Computed values

- ordered Hf0.5Zr1.5Cu (P4mm): PET-OMAD-S (machine-learned potential) lowest ω_opt(Γ) (< 0 if imaginary) 68.38 cm^-1
- PbNb2O6 (lead metaniobate) (C2/m), ε_biax = +3% in the (001) plane: PBEsol lowest ω_opt(Γ) (< 0 if imaginary) 48.13 cm^-1
- PbHOBr (P63mc): SevenNet-l3i5 (machine-learned potential) lowest ω_opt(Γ) (< 0 if imaginary) 21.63 cm^-1
- NbSnS2Se2 (P-3m1), +2.4% biaxial strain in the (0001) plane: r2SCAN+D3(BJ) lowest ω_opt(Γ) (< 0 if imaginary) 29.88 cm^-1
- ordered MgSn0.5Ge0.5N2 (I-4): r2SCAN lowest ω_opt(Γ) (< 0 if imaginary) 204.6 cm^-1, average ε∞ 5.164, directionally averaged long-wavelength refractive index 2.272, extraordinary minus ordinary refractive index 0.088
- La4O (Pm-3m), -2.4% biaxial strain parallel to (110), zero out-of-plane strain: PET-OMat-S (machine-learned potential) lowest ω_opt(Γ) (< 0 if imaginary) 69.79 cm^-1
- ordered Ba0.25Ca0.75Se (P4/mmm): PBEsol lowest ω_opt(Γ) (< 0 if imaginary) 45.58 cm^-1, average ε∞ 5.778, directionally averaged long-wavelength refractive index 2.404, extraordinary minus ordinary refractive index 0.001
- HfCo3 (Pm-3m), on the lattice of HfIr3: r2SCAN (remark: doubtful) lowest ω_opt(Γ) (< 0 if imaginary) 35.44 cm^-1
- orthorhombic chromium monoboride: HSE12s lowest ω_opt(Γ) (< 0 if imaginary) 267.5 cm^-1
- MgCd2HgTe4 (P-42m), at 1 GPa: LDA lowest ω_opt(Γ) (< 0 if imaginary) 18.52 cm^-1
- InIr3V2 (P4/mmm): MACE-MPA-0 (machine-learned potential) lowest ω_opt(Γ) (< 0 if imaginary) 28.07 cm^-1
- YCu2Al3 (P6/mmm), +1.5% shear strain between [0001] and [11-20]: MACE-MPA-0 (machine-learned potential) lowest ω_opt(Γ) (< 0 if imaginary) 118.3 cm^-1
- Ti2Ge5C7 (R3m), lattice parameters set to Ti2Si5C7 values: HSE06 lowest ω_opt(Γ) (< 0 if imaginary) 43.65 cm^-1
- Al2Pt2VTa (P-4m2): LDA lowest ω_opt(Γ) (< 0 if imaginary) 114.9 cm^-1
- C2HgN2S2 (P21/c): PET-MAD-S 1.6+D3(BJ) (machine-learned potential) lowest ω_opt(Γ) (< 0 if imaginary) 23.81 cm^-1
- Ge4RuP4 (P1), ε_biax = -3% in the (001) plane: r2SCAN lowest ω_opt(Γ) (< 0 if imaginary) 141.9 cm^-1
- WNb2TiN4 (Pmm2): PET-OMAD-S (machine-learned potential) lowest ω_opt(Γ) (< 0 if imaginary) 152.6 cm^-1
- GaLaSe2 (R-3m): PBEsol lowest ω_opt(Γ) (< 0 if imaginary) 62.22 cm^-1, average ε∞ 9.448, directionally averaged long-wavelength refractive index 3.074
- AlCl2I (C2/m): MACE-MPA-0+D3(BJ) (machine-learned potential) lowest ω_opt(Γ) (< 0 if imaginary) 37.65 cm^-1
- Tl5CuY (P4/mmm), lattice parameters set to YCuIn5 values: PBEsol lowest ω_opt(Γ) (< 0 if imaginary) 48.81 cm^-1
- Au3Na2KP2 (R-3m): r2SCAN lowest ω_opt(Γ) (< 0 if imaginary) 27.58 cm^-1
- Ga3MgSr (I-4m2), lattice parameters set to SrMgAl3 values: PBEsol lowest ω_opt(Γ) (< 0 if imaginary) 82.17 cm^-1
- ordered Cd0.75Hg0.25S0.25Te0.75 (P3m1), uniaxially strained by -1.5% along [11-20], zero transverse strain: r2SCAN lowest ω_opt(Γ) (< 0 if imaginary) 17.86 cm^-1
- ZnS (P63mc): PBEsol lowest ω_opt(Γ) (< 0 if imaginary) 19.96 cm^-1, average ε∞ 6.088, directionally averaged long-wavelength refractive index 2.467, extraordinary minus ordinary refractive index 0.003; vs experiment: ZnS (phase not stated): electronic permittivity = 5.2 (optical dielectric constant); ZnS (wurtzite, P63mc): size of the birefringence = 0.004 (single crystal, at 1400 nm); ZnS (β, F-43m): refractive index = 2.36 (single crystal, at 600 nm)
- PdSeO3 (palladium selenite) (P21/m), -2.4% biaxial strain parallel to (001), zero out-of-plane strain: rVV10 (remark: doubtful: it relaxed to a cell whose proportions differ from the given one's by over 8%) lowest ω_opt(Γ) (< 0 if imaginary) 99.33 cm^-1
- CuGeAsTe (R3m): r2SCAN lowest ω_opt(Γ) (< 0 if imaginary) 49.31 cm^-1
- ordered Ga0.2Al0.8N (Immm), uniaxially strained by -1.5% along [010]: PBEsol lowest ω_opt(Γ) (< 0 if imaginary) 160.2 cm^-1, lattice thermal conductivity at 300 K, averaged over x, y and z 29.33 W m-1 K-1, direction-averaged lattice contribution to the thermal conductivity at 300 K with every element isotopically pure 29.51 W m-1 K-1
- MoGeSi (P-62m): HSE06 lowest ω_opt(Γ) (< 0 if imaginary) -71.10 cm^-1
- NiCoP (P4/nmm): PBEsol lowest ω_opt(Γ) (< 0 if imaginary) 103.2 cm^-1
- AlCoMn2 (F-43m): MACE-MPA-0 (machine-learned potential) lowest ω_opt(Γ) (< 0 if imaginary) 165.1 cm^-1
- ordered Ba0.5Sr0.5F (R-3m), ε_biax = +1.5% in the (0001) plane: PBEsol lowest ω_opt(Γ) (< 0 if imaginary) 71.90 cm^-1
- YLaMg (I4mm), shear strain of +2.25% between the [110] and [001] directions: r2SCAN lowest ω_opt(Γ) (< 0 if imaginary) 47.15 cm^-1